[DFT-r2SCAN] Si, chlorine interstitial defect, C2 geometry, q = +1 (remark: further local modes may be missing): average Cl–Si bond length (2 bonds of the defect Cl, 64-site supercell, single k-point) = 2.137 Å, net integrated spin magnetization = 0 μB